Simulation summary

Na2LaYSe4 (space group P2/m), neutral Na vacancy (site 2 of 2), vs. pure elements, 32 atoms/cell / HSE06 (remark: doubtful: it includes the strain energy of another functional's geometry) / energy of formation 3.87 eV
SnGe4Si (space group Pm), neutral Sn vacancy (next to 4 Ge), vs. pure elements, 24 atoms/cell / PBEsol / energy of formation 2.10 eV
La2Pd4InSi3 (space group P-4m2), neutral interstitial H, vs. pure elements, 30 atoms/cell / r2SCAN+SOC (remark: doubtful: it includes the strain energy of another functional's geometry) / energy of formation 0.22 eV
Sr2LaSbO6 (space group P2_1/c), neutral Sr vacancy, vs. pure elements, 40 atoms/cell / optB88-vdW (remark: doubtful: it includes the strain energy of another functional's geometry) / energy of formation 9.17 eV
Cs2KIrH6 (space group Fm-3m), neutral K-on-Cs antisite, 40-atom cell, from the pure elements / MACE-MPA-0 (machine-learned potential) / energy of formation 0.02 eV
CaLa9Y2 (space group P4/mmm), neutral Y self-interstitial, vs. pure elements, 24 atoms/cell / PBEsol / energy of formation 1.38 eV
Nb6Mo5Pt (space group C2/m), neutral Nb on the Mo site (site 3 of 3), vs. pure elements, 24 atoms/cell / r2SCAN / energy of formation 0.15 eV
NbRu4CuAl4 (space group Amm2), neutral Al vacancy (next to 2 Cu and 6 Ru), vs. pure elements, 40 atoms/cell / HSE06 (remark: doubtful: it includes the strain energy of another functional's geometry) / energy of formation 3.59 eV